First-principles data

- AlN(11-20) clean surface, reaction In (adatom) + Al (top layer) → In (top layer) + Al (adatom) (an adatom's exchange into the top layer), 1.07 nm² surface cell: rev-vdW-DF2//r2SCAN+rVV10 (remark: not checked against measurements) E_rxn 3.19 eV, reaction energy for forming the product at the most favourable site found 2.77 eV
- a shorted capacitor of tetragonal (P4mm) BaTiO3 (001) between RuO2-ended SrRuO3(001) electrodes, 17 cation planes thick, ending in BaO, at -1% biaxial strain, cubic perovskite SrRuO3 strained to fit the film, abrupt single-domain model: TASK on r2SCAN+rVV10 geometries (remark: the same calculation in r2SCAN+rVV10 missed its lab check; sensitive to spin; a band edge is near the Fermi level in r2SCAN+rVV10, so carriers may spill into the film; includes any change in the interface's bonding) electron barrier with polarization pointing away from the electrode minus that with it pointing toward the electrode 1.09 eV